{"formula": "BaAg2SnS4", "sg": "I222", "case": "(001) surface, 12.5 Å film", "xc": "DFT (PBE)", "ionisation energy [eV]": 4.98}
{"formula": "MgCdZn2S4", "sg": "Cm", "case": "(010) surface, 9.8 Å film", "xc": "hybrid DFT (HSE06)", "ionisation energy [eV]": 6.85}
{"formula": "WSeTe", "case": "neutral tellurium vacancy in a sheet, 36-site supercell", "xc": "rev-vdW-DF2", "remark": "doubtful", "ionisation energy [eV]": 5.56}
{"formula": "YScInN3(1 1 0)", "sg": "I4mm, tetragonal", "case": "9.4 Å thick film", "xc": "DFT (r2SCAN)", "ionisation energy [eV]": 3.78}